OH-terminated Si(111), one impact of a neutral 50 eV Ar atom, normal incidence, impact parameter 1.68 Å to O (1.7 Å above the top) and 1.72 Å to Si (at the top), slab at 0 K, at the instant of peak force on the projectile by RPBE on r2SCAN geometries (remark: not checked against measurements; one trajectory, not a mean) -> potential energy (relative to the slab at rest and the projectile far away) 27.40 eV
rearranged form of bare β-Si3N4(0001), one impact of a neutral 35 eV Ar atom, incident along the normal, on a line that passes 1.78 Å from N 0.8 Å below the top and 0.46 Å from Si 1.9 Å below the top, slab at 0 K, at the moment of the greatest force on the projectile by PBEsol on r2SCAN geometries (remark: not checked against measurements; one trajectory, not a mean) -> potential energy (relative to the slab at rest and the projectile far away) 18.25 eV
fluorinated monoclinic HfO2(-111), with 18.3 F per nm², one impact of a neutral 50 eV Ar atom, incident at 75° from the normal, on a line that passes 0.66 Å from F 1.8 Å above the top and 1.29 Å from F 1.0 Å above the top, slab at 0 K, at the moment of the greatest force on the projectile by PBEsol on r2SCAN geometries (remark: not checked against measurements; one trajectory, not a mean) -> potential energy (relative to the slab at rest and the projectile far away) 10.32 eV